[PBEsol on r²SCAN geometries] Ta on Ni's site in amorphous Ni50Ta50, mean over sites (remark: the same calculation in r2SCAN missed its lab check; a learned potential made the glass; some hops end in hardly any well; only 1 site gave a value; sites were chosen for an easy hop of the host's atom): Ea(vacancy hop) − Ea(Ni self-hop), from barrier difference minus vacancy binding = 0.69 eV
[ωB97X-D3(BJ)] reactant adduct in the vapor-phase protolysis step GaF2I + HI → GaFI2 + HF, spin multiplicity 1: d(H–F) for the bond formed by the reaction = 2.79 angstrom, MBO of the H–F bond that forms in the reaction = 0.00
[ωB97M-V//ωB97X-D3(BJ)] In(CH3)2F···SiF3CH3 product complex formed by gas-phase ligand exchange between In(CH3)3 and SiF4, spin multiplicity 1 (remark: not checked against measurements): relative enthalpy ΔH at 298 K (isolated reactants taken as zero) = -44.7 kJ mol⁻¹
[transition-state theory on r²SCAN+rVV10] osmium adatom on tungsten (100) (remark: this method missed its lab check on barriers; the slab's magnetism may be an artefact): adatom hop rate per path along the second-easiest diffusion direction at 25 °C = 4.2e-23 s⁻¹, adatom hop rate per path along the second-easiest diffusion direction at 100 °C = 3.9e-16 s⁻¹, adatom hop rate per path along the second-easiest diffusion direction at 250 °C = 3.4e-08 s⁻¹, adatom hop rate per path along the second-easiest diffusion direction at 400 °C = 0.00088 s⁻¹